First-principles data

2H-WSe2 [P6_3/mmc, #194], Cl_Se-Re_W complex by HSE06 (remark: shallow levels aren't counted) → highest thermodynamically stable charge state 2 e, lowest stable charge state 0 e
bixbyite In2O3 [Ia-3], C on O's site next to Hf on In's site by HSE06 (remark: C_O–Hf_In(+7) may not be converged; shallow levels aren't counted) → highest thermodynamically stable charge state 7 e
tetragonal ZrSiO4 [I4_1/amd, #141], N_O-N_O complex by HSE06 (remark: N_O–N_O(+4) may not be converged; the host may rearrange around N_O–N_O(+4); shallow levels aren't counted) → highest thermodynamically stable charge state 4 e
o-HfO2 [Pca2_1, #29], Zr_Hf-O_i complex by HSE06 (remark: the host may rearrange around Zr_Hf–O_i(+2); shallow levels aren't counted) → highest thermodynamically stable charge state 2 e
anatase TiO2 [I41/amd], N on O's site by HSE06 (remark: the host may rearrange around N_O(+7); N_O(+7) may not be converged; shallow levels aren't counted) → highest thermodynamically stable charge state 7 e
Ge, In_Ge-S_Ge complex by HSE06 (remark: shallow levels aren't counted) → highest thermodynamically stable charge state 1 e
monoclinic InGaZnO4 [P2/m, #10], Al_Ga-V_Zn complex, ordered mixed crystal by HSE06 (remark: the host may rearrange around Al_Ga–v_Zn(+1); a lower state of Al_Ga–v_Zn(+1) may be missing; Al_Ga–v_Zn can rearrange into a lower defect; shallow levels aren't counted) → highest thermodynamically stable charge state 1 e
GaN, F_i-H_i complex by HSE06 (remark: F_i–H_i(+2) can rearrange into a lower defect; F_i–H_i can rearrange into a lower defect; shallow levels aren't counted) → highest thermodynamically stable charge state 2 e
ZnO, Li_Zn-Mg_Zn complex by HSE06 (remark: shallow levels aren't counted) → highest thermodynamically stable charge state 0 e, lowest stable charge state -1 e
Si2N2O [Cmc21], vacancy of Si next to interstitial H by HSE06 (remark: the host may rearrange around v_Si–H_i(+1); shallow levels aren't counted) → highest thermodynamically stable charge state 1 e
alpha-quartz SiO2 [P3_221, #154], As_Si-F_i complex by HSE06 (remark: shallow levels aren't counted) → highest thermodynamically stable charge state 1 e
diamond cubic Si [Fd-3m], Al on Si's site next to Te on Si's site by HSE06 (remark: shallow levels aren't counted) → highest thermodynamically stable charge state 1 e, lowest stable charge state 0 e